We ran a search for surface states (r2SCAN) on As4Se4 (P21/c) (remark: may differ on a face or cut of like energy) and found that its calculated reach of empty surface states into the gap is 0.00 eV, its calculated reach of filled surface states into the gap is 0.00 eV and its calculated part of the gap that surface states fill is 0.00 eV.

When Co23Rh24PtAs24 (#6) is calculated with DFT (r2SCAN), the bulk modulus is 197 GPa.

When V6SnSi (Pm-3) is calculated with DFT (r2SCAN), the shear modulus is 71 GPa and the Young's modulus is 190 GPa.

We ran DFT (r2SCAN) on ZrTaCo4 (#216) and found that its volume is 13.4 Å³/atom.

We ran DFT (r2SCAN) on the (001) surface of inverse spinel magnesium indium oxide (#74) (remark: may be polar) and found that its surface energy is 1.51 J/m2.

When La2Ag3Ga5 (P-4m2) is calculated with DFT-PBEsol, the calculated band gap is 0.00 eV.

We ran DFT (r2SCAN) on the (103) surface of CeAsO (#139) (remark: perhaps lowered by a distortion) and found that its surface energy is 0.72 J/m2.

When a neutral O vacancy (VO) in ordered AgIn0.5Ga0.5O2 (#12) (O-rich) is calculated with DFT (r2SCAN), the defect formation energy is 3.42 eV.